DFT results

Calculations on a (13-2)-oriented surface of zinc scandium titanium nitride (ZnSc8Ti9N18) (C2/m) with DFT-r2SCAN yield a workfunction of 2.48 eV.
With DFT-r2SCAN, we obtain for intermetallic BaPd2Al2(112) (P4/nmm) a workfunction of 3.01 eV.
With DFT-r2SCAN, we obtain for Ti2NbC2N(001) (Immm) a workfunction of 3.34 eV.
Calculations on ordered W0.75Mo0.25(110) (Fm-3m) with DFT-r2SCAN yield a workfunction of 4.79 eV.